DFT results

DFT-LDA predicts that MgMn6Al2GaAs3 [P-6m2, no. 187] has a density of states within about 0.4 eV of the Fermi energy of 0.787 states/eV per atom, a spin polarisation near the Fermi level of 14.93 % and a maximum spin magnetic moment on a single atom of 1.833 μ_B.

DFT (PBEsol) gives a neutral Sb vacancy (next to 4 In) in In4BAs2Sb3 [Cm] (30-atom cell) a density of states within about 0.4 eV of the Fermi energy of 0.212 states/eV per atom.

DFT (PBE) gives B on the C site (site 2 of 2) in Nb6AlSiC4 [P-6m2, no. 187] (substitution level 1/16) a density of states within about 0.4 eV of the Fermi energy of 0.360 states/eV per atom.

r2SCAN meta-GGA gives Hf3AlN [Cmcm, no. 63] a density of states within about 0.4 eV of the Fermi energy of 0.451 states/eV per atom.

DFT (PBEsol) predicts that Ru substituting for Co in CoNiSi4 [Pmmn] (1 in 4) has a density of states within about 0.4 eV of the Fermi energy of 0.239 states/eV per atom.

LAK predicts that Pb substituting for Ni in 1T-NiTe2 [P-3m1] (1 in 9) has a density of states within about 0.4 eV of the Fermi energy of 0.523 states/eV per atom.

r2SCAN meta-GGA gives Hf2ZrW3N6 [P3, no. 143] a density of states within about 0.4 eV of the Fermi energy of 0.146 states/eV per atom and an energy relative to the composition-weighted average of HfWN2 and ZrWN2 in their P-6 forms of 2.448 meV atom⁻¹.

DFT (PBEsol) gives Nb2Cr2CN [P21/m, no. 11] a density of states within about 0.4 eV of the Fermi energy of 0.456 states/eV per atom.

r2SCAN meta-GGA predicts that Sr4InBi [P4mm, no. 99] (remark: doubtful) has a density of states within about 0.4 eV of the Fermi energy of 0.669 states/eV per atom.

GFN1-xTB (tight binding) predicts that a neutral S vacancy (site 2 of 4) in Mo3ReS8 [Pmm2] (24-atom cell) (remark: doubtful: it relaxed to a cell whose proportions differ from the given one's by over 8%) has a density of states within about 0.4 eV of the Fermi energy of 0.207 states/eV per atom.

revPBE predicts that Ag on the Au site (next to 2 Au, 3 In and 4 Sn) in Au4In3Sn [Pmm2, no. 25] (6.25% Ag substitution) has a density of states within about 0.4 eV of the Fermi energy of 0.342 states/eV per atom.

r2SCAN meta-GGA gives PtPd2NiSi4 [Pm] a density of states within about 0.4 eV of the Fermi energy of 0.262 states/eV per atom.

DFT-LDA gives neutral Ge on the Sn site (site 1 of 2) in SnGe3 [P3m1, no. 156] (supercell of 32 atoms) (remark: doubtful) a density of states within about 0.4 eV of the Fermi energy of 0.137 states/eV per atom.

SCAN predicts that Cs substituting for Ac in Ac [Fm-3m] (12.5% Cs) has a density of states within about 0.4 eV of the Fermi energy of 1.568 states/eV per atom.

r2SCAN+SOC predicts that a substitutional Pd impurity in elemental silver [Fm-3m, no. 225] (12.5% Pd substitution) (remark: doubtful) has a density of states within about 0.4 eV of the Fermi energy of 0.254 states/eV per atom.

r2SCAN meta-GGA gives Ta2Mo8Ge3Si3 [C2] a density of states within about 0.4 eV of the Fermi energy of 0.616 states/eV per atom.

rev-vdW-DF2 gives 2H-niobium disulphide [P63/mmc, no. 194] (remark: doubtful) a density of states within about 0.4 eV of the Fermi energy of 0.690 states/eV per atom.

r2SCAN meta-GGA predicts that Ge on the Si site in fluorite-type cobalt disilicide (25% Ge substitution) has a density of states within about 0.4 eV of the Fermi energy of 0.349 states/eV per atom.

DFT (PBEsol) gives N on the S site (site 1 of 4) in TaMo3S8 [P-6m2, no. 187] (12.5% N substitution) a density of states within about 0.4 eV of the Fermi energy of 0.063 states/eV per atom.

r2SCAN meta-GGA gives P substituting for C (site 1 of 2) in CSi3 [P3m1] (1 in 8) a density of states within about 0.4 eV of the Fermi energy of 0.149 states/eV per atom.

r2SCAN meta-GGA predicts that a neutral Mn vacancy in InMnO3 [P63/mmc] (30-atom cell) (remark: not the ground state) has a density of states within about 0.4 eV of the Fermi energy of 0.081 states/eV per atom, a spin polarisation near the Fermi level of 99.95 %, a total spin moment ms of the cell of 17 μ_B and a maximum spin magnetic moment on a single atom of 3.511 μ_B.

DFT (PBEsol) gives VMo3N4 [P-3m1] a density of states within about 0.4 eV of the Fermi energy of 0.421 states/eV per atom.

r2SCAN meta-GGA predicts that Ga2Al2N3As [Cm, no. 8] has a density of states within about 0.4 eV of the Fermi energy of 0.043 states/eV per atom.

DFT (PBEsol) gives Pd substituting for Co in CoNiGe2Si2 [R3m] (1 in 4) a density of states within about 0.4 eV of the Fermi energy of 0.294 states/eV per atom.